{"compound": "NaMgAl13Te20", "space_group": "P1", "method": "r2SCAN", "electronic contribution to the dielectric constant from r2SCAN": 6.83}
{"compound": "PtGe2Si3As2", "space_group": "P-1", "method": "r2SCAN", "electronic contribution to the dielectric constant from r2SCAN": 21.61}
{"compound": "clinopyroxene ZnSiO3", "space_group": "C2/c", "method": "r2SCAN", "electronic contribution to the dielectric constant from r2SCAN": 3.05}
{"compound": "Ga12BiAs11", "space_group": "P3m1", "method": "r2SCAN", "electronic contribution to the dielectric constant from r2SCAN": 12.87}
{"compound": "CoAlO3", "space_group": "R3c", "method": "r2SCAN", "electronic contribution to the dielectric constant from r2SCAN": 6.71}
{"compound": "SrAs2O6", "space_group": "P-31m", "method": "r2SCAN", "electronic contribution to the dielectric constant from r2SCAN": 3.26}
{"compound": "Sr3Cd2As2Se2", "space_group": "R-3m", "method": "r2SCAN", "electronic contribution to the dielectric constant from r2SCAN": 7.37}
{"compound": "Ba5Sb2O2", "space_group": "P4/mmm", "method": "r2SCAN", "electronic contribution to the dielectric constant from r2SCAN": 7.43}
{"compound": "LiCdAl3As4", "space_group": "P-43m", "method": "r2SCAN", "electronic contribution to the dielectric constant from r2SCAN": 8.73}
{"compound": "γ-Ca2GeO4", "method": "r2SCAN", "electronic contribution to the dielectric constant from r2SCAN": 3.01}
{"compound": "Ga23Si2As12P11", "space_group": "P3m1", "method": "r2SCAN", "electronic contribution to the dielectric constant from r2SCAN": 11.05}
{"compound": "Hf3SnO7", "space_group": "P21/c", "method": "r2SCAN", "electronic contribution to the dielectric constant from r2SCAN": 5.14}
{"compound": "Ga2Al4O9", "space_group": "C2/m", "method": "r2SCAN", "electronic contribution to the dielectric constant from r2SCAN": 3.21}
{"compound": "Hf3Ni4Sb4", "space_group": "I-42m", "method": "r2SCAN", "electronic contribution to the dielectric constant from r2SCAN": 17.44}